First-principles data

At the r2SCAN level, the Cu3Si2(10-11) surface [R-3m] (thickness t = 9.3 Å) shows a mean distance to the nearest neighbour of 2.406 Å, a distance between the film's outermost nuclei of 8.720 Å and a shortest distance between two atoms of 2.343 Å.